At the DFT-HSE06 level, a Ga vacancy with added 2 H near the interface of Al2O3 on GaN(0001) (0.8 Å into the GaN from interface 1, the Ga face, (0001), of GaN against Al2O3) (remark: one site in one model; includes a wider rearrangement of the stack; not checked against measurements) shows an energy released on binding 2 free H atoms, E_F = E_CBM of GaN of 7.20 eV.